Computed values

According to HSE06, Cd3ZnSeTe3 (Cm, #8) has an electron effective mass of 0.11 m₀. According to LDA, CsIn2NbTe4 (I-42m, #121) has an electron effective mass of 0.77 m₀. According to r2SCAN, Pb4SSe3 (R3m) has an electron effective mass of 0.39 m₀. At the mBJ level, silver(I) metaphosphate (C2/m, #12) shows an electron effective mass of 0.54 m₀. According to MGGAC, NaLaAuSb (F-43m, #216) has an electron effective mass of 0.19 m₀. At the HSE12 level, SiGeC3 (Cm, #8) shows an electron effective mass of 0.56 m₀. At the r2SCAN level, KNa2POS3 (Cm) (remark: doubtful) shows an electron effective mass of 1.57 m₀. At the TASK level, KNa2TlBrCl3 (Pm, #6) shows an electron effective mass of 0.87 m₀. At the PBEsol level, BaLi2HfSe3S (Cm) shows an electron effective mass of 0.76 m₀. At the MGGAC level, Sn3P4 (P-43m, #215) shows an electron effective mass of 0.36 m₀. According to LDA, Be2CdPbSe4 (I-4, #82) has an electron effective mass of 0.35 m₀. According to SCAN, KNbTe2 (P-6m2) (remark: doubtful) has an electron effective mass of 0.47 m₀. At the LDA+U level, LuCuOTe (P4/nmm, #129) shows an electron effective mass of 0.93 m₀. At the r2SCAN+D3(BJ)-ATM level, Cs2KAc3Te6 (C2/m, #12) (remark: doubtful) shows an electron effective mass of 0.51 m₀. According to MS-B86bl, gallium antimonate (F-43m, #216) has an electron effective mass of 0.28 m₀. At the HISS+SOC level, Zn3SSeTe (Cm, #8) shows an electron effective mass of 0.16 m₀. According to r2SCAN, Cd2SbAsS4Br2 (Cm, #8) has an electron effective mass of 0.53 m₀. According to LDA, Mg5ZnTeS2Se3 (P1, #1) has an electron effective mass of 0.17 m₀. At the r2SCAN level, Cd2GeSiAs3P (P1, #1) shows an electron effective mass of 0.07 m₀. According to PBEsol, CsMgH2F (P4/mmm) has an electron effective mass of 0.38 m₀. At the HLE16 level, ordered Ga0.375Al0.625Sb (R3m, #160) shows an electron effective mass of 0.05 m₀. At the r2SCAN+D3(BJ) level, Hf4N4AtBr3 (Fmm2, #42) shows an electron effective mass of 0.48 m₀. According to mTASK, LiZrIrSn (F-43m, #216) has an electron effective mass of 0.50 m₀. According to r2SCAN, BaSnTe2 (R-3m, #166) has an electron effective mass of 0.23 m₀.